* ZrTaTiWC4 [Cm]: DFT (LDA) density of states within about 0.4 eV of the Fermi level 0.354 states/eV per atom
* VSn3S4Se4 [P2/m], Bi substituting for S (next to 3 Sn), 1 in 8: DFT-r2SCAN density of states within about 0.4 eV of the Fermi level 0.216 states/eV per atom, spin polarisation near the Fermi level 47.70 %, net spin moment of the cell 3.074 μB, largest spin moment on one atom 1.675 μB